Compound, Case, Functional, Remark, Result
clean 2×1-reconstructed Si(001) surface, "band of the rock of GeH2 bonded to Ge and Si (mixed with the rock of GeH2 bonded to Ge; motion of the slab's own bonds; one mode per cell) at the reacting site after the step Ge2H6(g) → Ge2H5* + H* (at neighbouring atoms of two dimers in one row (bare Si and bare Si)), 2.4 nm² cell", DFT-PBEsol, "the product may have lower forms; less sure, as it couples to atoms that were held", harmonic frequency ω 412 cm⁻¹
α-cristobalite SiO2(101) with a single-silanol density of 4.9 nm⁻², "loss peak (mostly the O-H stretch of OH bonded to Si) in the infrared difference spectrum (after less before, reacting groups only, field normal to the surface, 20 cm-1 line width) of the step O-H* + Mo(NtBu)2(NMe2)2 → O-Mo(NtBu)2(NMe2)* + HNMe2, 1.6 nm² cell", r²SCAN+rVV10, such values missed their lab check in r2SCAN+rVV10; the product may have lower forms, harmonic frequency ω 3767 cm⁻¹
β-Si3N4(0001) covered with NH2 (6.0 nm⁻²) and NH (6.0 nm⁻²), "band of the antisymmetric Mo-F stretch of F bonded to Mo (mixed with the torsion of NH2 bonded to Si; the lower in wavenumber of 2 such; one mode per cell) at the reacting site after the step N-MoF5* + NH3 → N-MoF4(NH2)* + HF (earlier: MoF6 binds at N-H and loses F as HF; one surface proton had also moved), 1.5 nm² cell", DFT-PBEsol, "such values missed their lab check in r2SCAN+rVV10; the product may have lower forms; less sure, as it couples to atoms that were held", harmonic frequency ω 464 cm⁻¹
monoclinic hafnium oxide, "Ba-for-Hf substitution adjacent to a N-for-O substitution (Ba_Hf–N_O), charge +2, at a 3-fold site of O, C1 symmetry, local vibrational mode: the highest of 2, mainly a stretch of O-N", DFT-r2SCAN, "its lab check passed, but had no case like this", "harmonic frequency ω 1122 cm⁻¹; ν̃_harm (¹⁴N → ¹⁵N at the defect's N) 1099 cm⁻¹; ω_harm (¹⁶O→¹⁸O, one O at 1.34 Å from defect N) 1104 cm⁻¹"
"hydroxylated α-Al2O3(0001), with 15.3 bridging OH per nm²", "band of the bend of OH bonded to two Al (the 3rd highest in wavenumber of 3 such; one mode per cell) at the reacting site before the step O-H* + HfI4 → O-HfI3* + HI, 1.4 nm² cell", r²SCAN+rVV10, "such values missed their lab check in r2SCAN+rVV10; less sure, as it couples to atoms that were held", harmonic frequency ω 755 cm⁻¹; harmonic wavenumber after deuteration (H → D) 604 cm⁻¹